Simulation summary

RPBE//rev-vdW-DF2 predicts that Mo(CH2CHCH2)Cp(CO)2 adsorbed on Mo(111) (remark: the same calculation in rev-vdW-DF2 missed its lab check; some starts fell apart, so it may be short-lived) has a chemisorption or physisorption energy (negative if bound) of -2.05 eV.
PW6B95-D3(BJ)//ωB97X-D3(BJ) predicts that gas-phase ligand exchange between SnH(CH3)3 and AlH3 to form SnH2(CH3)2 and AlH2(CH3) (remark: not checked against measurements) has a ΔH_rxn at 298 K of -21.5 kJ/mol.
HISS predicts that substitutional nitrogen (N_O) with additional hydrogen near the a-SiO2/a-InGaZnO4 heterointerface (at a depth of 6.5 Å in amorphous InGaZnO4 from interface 1) (remark: one site in one model; includes a wider rearrangement of the stack; an unsure charge correction; the passivant doesn't stay bonded at the defect; not checked against measurements) has a reaction energy of passivation with H2 as the atomic reservoir, EF at midgap of amorphous InGaZnO4 (negative if exothermic) of -2.38 eV.
RPBE on r2SCAN geometries predicts that Mg diffusion by exchange with a vacancy in zirconium disilicide (Cmcm, #63) (replacing Si, paired with a vacancy on the Si sublattice, axis lengths c < a < b) (remark: the same calculation in r2SCAN missed its lab check) has a diffusion activation energy at constant vacancy concentration of 1.16 eV.
rev-vdW-DF2 predicts that the band of the O-H stretch of OH bonded to Ga and In (one mode per cell) at the reacting site before the step O-HfCl3* + H2O → O-HfCl2(OH)* + HCl (earlier: HfCl4 binds at O-H and loses Cl as HCl) on amorphous InGaZnO4 with 6.9 OH per nm² (1.2 nm² cell) (remark: one small patch, and a learned potential made the glass; other bonds also changed, which the equation doesn't show) has an average length of the bonds undergoing the stretching vibration of 0.976 Å.
r2SCAN+rVV10 predicts that polar orthorhombic (Pca21) ZrO2 with Ga on 6.25% of the cation sites and compensating vacancies on 1.56% of the O sites ((001) film at -1% biaxial strain, one quasi-random Zr30Ga2O63 cell, uniform polarization reversal through the tetragonal structure) (remark: not checked against measurements; the reversed state isn't stable) has a barrier toward the tetragonal phase of 11.2 meV per formula unit.
DFT-HSE06 gives B on Se's site in cristobalite-like GeSe2 (I-42d) (remark: a charge may not be stable) an E_ZPL (hole capture, initial charge -2) of 2.01 eV, a relaxation energy for hole capture in charge state -2 of 0.57 eV, an emission maximum assuming radiative hole capture by a center of charge -2 of 1.43 eV and a PL band width W(300 K) for hole capture by the -2 state of 0.41 eV.
DFT-r2SCAN predicts that Mo diffusion by exchange with a vacancy in Ni2Al3 intermetallic (P-3m1, #164) (substitutional on the Ni site, paired with a Ni vacancy, chemical potentials limited by the elemental phases or spontaneous vacancy formation, competing compounds neglected) (remark: this method missed its lab check; an upper bound; diffusion in real samples may be far faster) has a diffusion activation energy at the equilibrium vacancy concentration under Ni-rich conditions of 3.70 eV and a diffusion activation energy at the equilibrium vacancy concentration under Al-rich conditions of 2.11 eV.
RPBE//r2SCAN+rVV10 gives the reaction GaCH3* → Ga* + CH3* (decomposition of an adsorbed fragment; the group's CH3 moves to a surface Ge atom that is three or more bonds from its site) bridging neighbouring atoms of two dimers in one row (Ge and Ge) on otherwise clean Ge(001)-(2×1) surface (in-plane supercell area 2.56 nm²) (remark: not checked against measurements) a reaction energy, E(products) − E(reactants) of -0.32 eV and a reaction energy to the product, at the best site found of -0.71 eV.
DFT-r2SCAN gives an In atom (with a share of the trapped electrons; neighbours O at 2.11, 2.23, 2.27 and 2.30 Å; nearest metal In at 2.82 Å; 4.13 Å from the defect) at interstitial H (charge -1; as a hydroxyl; nearest metals Ga at 2.5 Å, Ga at 2.6 Å, In at 2.7 Å, In at 3.2 Å and Ga at 3.2 Å) in amorphous indium-gallium oxide (1:2 In:Ga) (remark: a learned potential made the glass; metals trap two of the electrons, and in HSE06 such forms are almost never as stable as charge +1) an increase in s-electron count within the atomic sphere relative to the same atom without the defect of 0.15.
PBEsol + Landauer transport predicts that Sn at the (11-24)[1-100] symmetric tilt grain boundary in hcp Ru (substituting for Ru, 1.55 solute atoms per nm²) (remark: the same calculation in r2SCAN missed its lab check on pure metals' clean boundaries; may not be converged) has an excess specific resistance relative to the clean boundary of -0.048 fΩ m², an area-normalized resistance of 0.693 fΩ m², an average reflection probability R of 54.9 % and an areal Landauer conductance of 0.7921 ×10¹⁵ S/m².
binary-encounter-Bethe (BEB) theory on G0W0 levels//ωB97X-D3(BJ) gives gaseous LaMe (name: methyllanthanum) (remark: not checked against measurements) a total electron ionization cross section at 50 eV of 12.4 Å², a total electron ionization cross section at 70 eV of 11.8 Å², a total electron ionization cross section at 100 eV of 10.7 Å², a total electron ionization cross section at 200 eV of 7.69 Å², a total electron ionization cross section at 500 eV of 4.23 Å² and a total electron ionization cross section at 1000 eV of 2.50 Å².
r2SCAN + one-dimensional multiphonon theory with HSE06 coupling predicts that the Au_Si-Bi_Si complex in silicon (total spin moment of 0 μB in the 0 charge state and 1 μB in the -1 charge state) (remark: the spin is unsure; other routes probably dominate; such values missed their lab check badly, and real capture can be far faster) has a direct multiphonon-emission cross section for conduction-band electron capture at 300 K, q = 0 of 2.8e-16 cm².
DFT-PBEsol predicts that Ru diffusion along the coincidence interface of Mo(110) with Ti-terminated TiN(111) (matched at 14:13 surface cells, rotated by 0.8°, TiN strained by 0.2% and -2.7%) (remark: the same calculation in r2SCAN missed its lab check; an idealized interface) has an energy of substitutional Ru above the most favourable Ru configuration there of 0.00 eV, an energy difference between the substitutional Ru–vacancy pair on Mo sites and the most stable state of Ru there of 2.58 eV and an interstitial or interstitialcy Ru defect energy, with the most stable Ru state there as zero of 3.86 eV.
PBE0-D3(BJ)/SMD//B3LYP-D4 gives HF2⁻ attack on a GaF2(H2O)-OGa(OH)2(H2O) cluster representing Ga2O3 with Ga–O bond rupture in aqueous medium (with 3 extra explicit water molecules and 1 M etchant, route where the new group first attaches to the metal) (remark: this method missed its lab check; includes the metal's uptake of water; the metal may hold too few waters; forms with a further bridge, which can be much lower, were left out) a ΔGPC relative to isolated reactants (T = 25 °C) of -24.7 kJ/mol.
optB88-vdW//rev-vdW-DF2 gives the reaction Si2Cl6* → SiCl2SiCl3* + Cl* on Si-terminated Mo5Si3(110) (remark: the same calculation in rev-vdW-DF2 missed its lab check) an energy barrier for the surface reaction from the adsorbed initial state of 0.30 eV and an Ea,app (from the gas-phase reactant) of -0.38 eV.
DFT-r2SCAN gives the S_As-H_i complex in CuAu-I ordered In0.5Ga0.5As (In and Ga in alternate (001) planes (the real alloy is mostly random), charge 0, atom: As with 2 Ga at 2.45 to 2.46 Å and 2 In at 2.61 to 2.64 Å, 3.0 Å from the defect) a net Bader charge on As in the ground state of -0.70 e and a defect-induced change in the Bader charge on arsenic of -0.01 e.
optB88-vdW//rev-vdW-DF2 gives the reaction cyclo[C(CH)CCCCH(O)]* → CHC(C)CH(O)CC* on Ir(100) (remark: the same calculation in rev-vdW-DF2 missed its lab check) an energy barrier for the surface reaction from the adsorbed initial state of 0.76 eV.
DFT-r2SCAN gives an O atom (bonded to 1 In, 1 Ga and 2 Zn; 3.54 Å from the defect) at an O vacancy holding one H (charge -1; as H on metal; the missing O was bonded to 1 In, 1 Ga and 2 Zn; nearest metals Zn at 1.5 Å, Ga at 1.7 Å, Zn at 2.0 Å, In at 2.6 Å and Ga at 3.5 Å) in amorphous indium gallium zinc oxide with an atomic ratio of In:Ga:Zn = 1:3:6 (remark: such values missed their lab check; a learned potential made the glass; metals trap two of the electrons, and in HSE06 such forms are almost never as stable as charge +1) a ¹⁷O quadrupole coupling constant (C_Q) of 2.97 MHz and a η (EFG) of 0.73.
rev-vdW-DF2 predicts that Pt2(CO)2Cl4(s) (molecular crystal, space group P42/m, Z = 2 in the primitive cell) (remark: this method missed its lab check on differences between like compounds; melting and decomposition are ignored; this method overstates metal-organics' vapor pressures, on average over tenfold; this functional's sublimation energies depend on the pseudopotentials) has a log10 of the vapor pressure in Pa at -25 °C of -0.3, a log10 of the vapor pressure in Pa at 25 °C of 2.5, a log10 of the vapor pressure in Pa at 75 °C of 4.5 and an equilibrium sublimation temperature at p = 1 Torr of 290 K.
PBEsol ΔSCF on r2SCAN+rVV10 geometries predicts that an F atom (in a molecule with no bond to the surface; bonded to Cl) of intact adsorbed ClF3 on α-cristobalite SiO2(101) with 2.4 OSiMe3 and 2.4 OH per nm² (coverage 0.61 per nm²) (remark: its lab check passed, but had no case like this; one of several forms of this termination; at best metastable, as a reacted form is lower; less sure, as electrons probably drifted into a level that the hole pulls down; a charge-transfer final state, so the main line may lie higher) has an EB(F 1s) (adsorbate-free surface E_vac = 0, calibrated to one experimental line) of 692.02 eV.
DFT-r2SCAN predicts that a Ga atom (bonded to 4 O; 3.71 Å from the defect) at an O vacancy with one H 2.1 Å away (charge -1; as H on metal; the missing O was bonded to 1 Ga and 3 Zn; the metals nearest to the vacant site are Ga at 1.5 Å, Zn at 1.7 Å, Zn at 1.8 Å, Zn at 2.0 Å and Zn at 3.3 Å) in amorphous indium gallium zinc oxide with an atomic ratio of In:Ga:Zn = 1:1:2 (remark: not checked against measurements; a learned potential made the glass; it may ionize in a larger cell; metals trap two of the electrons, and in HSE06 such forms are almost never as stable as charge +1; without the cell's charged background, about 0.2 eV higher per unit of positive charge; with the core hole its sign may differ) has a ΔEB(Ga 1s, initial state) with respect to the pristine-film Ga average of -0.10 eV and an initial-state gallium 1s core-electron binding energy minus that of the same atom without the defect of -0.07 eV.
HSE06-D3(BJ) on r2SCAN+rVV10 geometries predicts that one N atom on an unsupported h-BN monolayer with a 21.8° misorientation tilt boundary of five- and seven-membered rings bearing B–B bonds (where it lands from above, the relaxed defect's two sides differing and one being called the upper) (remark: the gap may be that of the cell's other boundary) has a theoretical gap between the highest occupied and lowest unoccupied states at Γ for a sheet supercell of 96 atoms of 2.60 eV.
harmonic transition-state theory on RPBE//rev-vdW-DF2 predicts that WO2Cl2* → WOCl2* + O* on Cl-precovered, Si-terminated tetragonal WSi2(112) (8.0 Cl/nm²) (slab cell with a surface area of 1.24 nm²) (remark: the surface itself rearranges; the layer rearranges into a higher form than its reference, and a lower one may exist; an adsorbed state may be short-lived; the layer has a lower arrangement that the search missed; may include a further rebuilding of the surface; may be too fast, as any rise to the separated fragments isn't counted; the reactant is unbound in this method, so this means little) has a base-10 logarithm of the forward reaction rate constant in s⁻¹ at 200 °C of 5.9, a base-10 logarithm of the forward reaction rate constant in s⁻¹ at 300 °C of 7.2 and a base-10 logarithm of the forward reaction rate constant in s⁻¹ at 400 °C of 8.0.
LAK with a full core hole on r2SCAN geometries gives an O atom (of a hydroxyl; neighbours Zn at 2.06 Å (which has 4 O), In at 2.23 Å (6 O), In at 2.31 Å (6 O); H at 0.980 Å; 0.98 Å from the defect) at interstitial H (charge +1; as a hydroxyl; nearest metals In at 2.6 Å, Zn at 2.6 Å, In at 2.7 Å, In at 3.1 Å and In at 3.2 Å) in amorphous indium-zinc oxide (2:1 In:Zn) (broadening of 1 eV, energy axis shifted so the ZnO peak matches experiment) (remark: not checked against measurements; a learned potential made the glass; includes a lasting rearrangement of the glass) a σ_peak of the O K-edge absorption (single peak) of 1.27 Mb.
HSE06 on r2SCAN+rVV10 geometries gives La in place of Hf at the 180° domain wall on (010) in polar orthorhombic (Pca21) Hf0.5Zr0.5O2 (with the tetragonal pattern kept and the polar layers in register, cations ordered in planes that alternate along c, at -1% biaxial strain across the polar axis, charge -1, defect at (0, 0, 0) of the non-polar parent's cell, one defect per 53 Å² of wall) (remark: not checked against measurements; the wall slides freely from some places; the wall is held partway through a step, so it depends on the defects' spacing; uncorrected for its images' field, which can attract the wall) a defect–domain-wall binding energy (positive = attractive) of 0.312 eV.
DFT-HSE06 predicts that the Ta_Ti defect in rutile titanium dioxide (P42/mnm, #136) (charge 0, spin 1/2, about C2v symmetry, nucleus: Ti with 6 O at 1.92 to 2.00 Å, 3.56 Å from the atom with the most spin, mean of 2 alike) (remark: hardly checked against measurements for such a metal; the defect's images may have set the spin's place; much of the isotropic part may be the PAW potential's error; the orbital term is left out, and may be large) has a smallest-magnitude principal value of the ⁴⁷Ti hyperfine tensor of -1.98 MHz, a ⁴⁷Ti principal hyperfine coupling constant (intermediate in magnitude) of -2.27 MHz, a principal value of A(⁴⁷Ti) with the largest magnitude of -3.31 MHz and a core correction A1c to the isotropic ⁴⁷Ti HFCC of 1.05 MHz.
DFT-HSE06 predicts that V_O defect in the interface region of a-La2O3 on a-HfO2 (within a-HfO2, 4.1 Å beyond interface 2, first shell of 3 Hf) (remark: one site in one model; shallow levels aren't counted; a nearby site is lower; a lower state of another sort isn't counted; a lower structure may be missing) has a stable defect charge at EF − EV = 0, with EV that of a-La2O3 of 2 e and an equilibrium charge state at EF = EC in a-La2O3 of -2 e.
r2SCAN on r2SCAN+rVV10 geometries gives a surface O atom (bonded to 3 Al, and to Hf of the adsorbate; 1.8 Å below the adsorbate-free surface's top heavy atom) beside intact adsorbed Hf(OEt)4 on amorphous Al2O3 with 7.2 OH per nm² (coverage 0.45 per nm²) (remark: one small patch, and a learned potential made the glass; the surface is metastable, as it has a lower form; a bond of the surface opens) an O Bader charge (ground state) of -1.62 e and an O Bader charge (core-hole state, incl. hole charge) of -0.94 e.
transition-state theory with Eckart tunneling on r2SCAN-D4//ωB97X-D3(BJ) gives the gas-phase formation of Ir(CH3CH2O)F5 and HF from IrF6 and CH3CH2OH by protonolysis (remark: the same calculation in ωB97M-V missed its lab check on rates; strong spin-orbit coupling is left out) a base-10 logarithm of the limiting high-pressure rate constant k∞ in cm³ molecule⁻¹ s⁻¹ at 100 °C of -29.9, a base-10 logarithm of the limiting high-pressure rate constant k∞ in cm³ molecule⁻¹ s⁻¹ at 200 °C of -26.2, a base-10 logarithm of the limiting high-pressure rate constant k∞ in cm³ molecule⁻¹ s⁻¹ at 300 °C of -23.8 and a base-10 logarithm of the limiting high-pressure rate constant k∞ in cm³ molecule⁻¹ s⁻¹ at 400 °C of -22.1.
HISS gives the oxygen vacancy with an added hydrogen atom near the interface of Al2O3 deposited on GaN(0001) (a-Al2O3/GaN(0001) Ga-face, interface 1, 1.1 Å into the a-Al2O3) (remark: one site in one model; includes a wider rearrangement of the stack; a lower structure may be missing; not checked against measurements) a passivation reaction energy relative to H2 molecules, with the Fermi level at GaN midgap (negative if exothermic) of -0.41 eV.
PBE0-D3(BJ)//ωB97X-D3(BJ) gives gaseous Co(CF3)(CO)3 (name: tricarbonyl(trifluoromethyl)cobalt) (remark: not checked against measurements; the double hybrid and the other functionals disagree; a ground state's spin is unsure) an ionization energy without geometry relaxation of 8.29 eV and an adiabatic EA of 2.32 eV.